## NiVF$_{4}$ in P-42$_{1}$m
r2SCAN+U results
magnetic moment: 0.00 μB per atom

## TiGe$_{2}$N$_{4}$ in P4$_{1}$22
r2SCAN results
formation energy: -0.52 eV per atom